| crystal | space group | case | functional | remark | E_a for diffusion, equilibrium c_v, Ti-rich [eV] | E_a for diffusion, equilibrium c_v, Al-rich [eV] |
|---|---|---|---|---|---|---|
| Al3Ti | I4/mmm | vacancy-mediated lithium diffusion, Al sublattice, paired with V_Al, rich limits at the elemental references or the onset of spontaneous vacancy formation, other compounds not considered | r²SCAN | this method missed its lab check; an upper bound; diffusion in real samples may be far faster | 2.98 | 3.56 |